Computed values

[HSE06 ΔSCF on r²SCAN geometries] 2H-WSe₂, Ta replacing W, 2H polytype, at the measured lattice, charge -1, atom: W with 6 Se at 2.52 to 2.53 Å, 3.3 Å from the defect (remark: such values missed their lab check, which had only other elements): core-level W 4f binding-energy shift (relative to the perfect crystal) = -0.47 eV